Q: What does PBEsol give for tetragonal Ga2AuPtLa (P4/nmm) (remark: without LO-TO splitting)?
A: The highest zone-center phonon is 227 cm⁻¹.

Task: estimate the r²SCAN result for substitutional Bi on the Zr site in monoclinic TiZr2Pb3O9 (Cm) (substitution level 1/6).
Answer: net spin moment of the cell 1 μB and largest spin moment on one atom 0.173 μB

Q: What does PBEsol give for substitutional Ag on the Ti site in InTi2N MAX phase (substitution level 1/16)?
A: The substitution energy is 3.22 eV.

Q: What does vdW-DF-C09 give for the (101) facet of tetragonal CoNb4As (P4/mcc) (t_film = 5.9 Å) (remark: doubtful: it includes the strain energy of another functional's geometry)?
A: The surface energy is 2.56 J/m².

Task: estimate the LDA+U result for substitutional Sb on the Si site in monoclinic ZnCu2SiSe2Te2 (C2) (substitution level 1/4).
Answer: calculated gap between filled and empty levels 0.000 eV

Q: What does PET-MAD-S 1.6 (machine-learned potential) give for Mg substituting for In in Bi2Te3-type In2Te3 (R-3m) (1 in 14) (remark: doubtful: it includes the strain energy of another functional's geometry)?
A: The substitution energy is -0.55 eV.

Q: What does LAK give for a neutral N interstitial defect in hexagonal AlMo4GeC2 (P-6m2) (supercell size: 32 atoms, reference: pure elements) (remark: doubtful: it includes the strain energy of another functional's geometry)?
A: The formation energy is -1.04 eV.

Q: What does r2SCAN+D3(BJ)-ATM give for substitutional N on the O site in ilmenite SnCdO3 (substitution level 1/24)?
A: The net spin moment of the cell is 1 μB and the largest spin moment on one atom is 0.722 μB.

Q: What does LDA give for a film with its surfaces parallel to the (010) planes of NiCuMg2Ge2 (thickness ≈ 12 Å, indexed as {001} in the underlying tetragonal cell, In substituted for the outermost Mg) (remark: doubtful)?
A: The density of states within about 0.2 eV of the Fermi level is 0.564 states/eV per atom.

Q: What does r²SCAN give for a neutral K antisite on the Rb site in rhombohedral Cu3KRb2As2 (R-3m) (cell size N_atoms = 32)?
A: The mean outward shift of the defect site's first shell of neighbours is -0.032 Å and the largest shift of a host atom is 0.144 Å.

Task: estimate the r²SCAN result for a neutral As-on-P antisite (site 4 of 4) in Al2PAs (R3m) (48-atom cell, from the pure elements).
Answer: formation energy 0.21 eV

Q: What does optPBE-vdW give for the (010) facet of monoclinic Ba2GeNAs (P2_1/m) (t_film = 10.4 Å) (remark: doubtful: it includes the strain energy of another functional's geometry)?
A: The surface energy is 0.50 J/m².

Task: estimate the r2SCAN+SOC result for substitutional In on the Sn site in triclinic Sn2CuLa8 (P-1) (substitution level 1/6).
Answer: density of states within about 0.4 eV of the Fermi level 1.054 states/eV per atom

Q: What does LDA give for the (10-10) surface of Sc3Ga (P63/mmc) (10.7 Å film)?
A: The work function is 3.43 eV.

Task: estimate the optB88-vdW result for substitutional Se on the O site (site 3 of 3) in monoclinic Mo2ZrO8 (C2/m) (substitution level 1/48) (remark: doubtful: it includes the strain energy of another functional's geometry).
Answer: substitution energy 3.62 eV

Task: estimate the r2SCAN+D4 result for orthorhombic ZnAg2Ca3 (Cmmm).
Answer: density of states within about 0.4 eV of the Fermi level 0.676 states/eV per atom